When fluorite-type germanium(IV) oxide is calculated with PBE+D3(BJ), the energy relative to the rutile structure is 653.9 meV/atom.